DFT results

Within DFT (r2SCAN), Zr3Ni2RuGa3 (space group P-62m) is found to have an average partial charge on zirconium by Bader partitioning of 1.54 e, an average partial charge on nickel by Bader partitioning of -1.25 e, an average partial charge on ruthenium by Bader partitioning of -1.09 e and an average partial charge on gallium by Bader partitioning of -0.35 e.